According to r2SCAN+rVV10, SnN2F2 [Cm, monoclinic] has an elastic stiffness C44 of 3.4 GPa, an elastic stiffness C55 of 4.2 GPa, an elastic stiffness C66 of 5.1 GPa, an elastic stiffness C15 of -0.3 GPa, an elastic stiffness C25 of -0.2 GPa and an elastic stiffness C35 of -0.2 GPa.